First-principles data

According to OFR2, Nb4AlC3 [No. 194] has a density of states within about 0.4 eV of the Fermi level of 0.324 states/eV per atom.
At the MACE-MPA-0 (machine-learned potential) level, Ca4P2BrCl [No. 82] shows a bulk modulus of 23 GPa.
At the HSE06 hybrid DFT level, Cd4SnSe2Te3 [R3m] shows a calculated band gap of 0.00 eV.
At the DFT (PBEsol) level, MgLa3S [No. 47] shows a lowest optical phonon at the zone centre (negative if imaginary) of 51.11 cm⁻¹.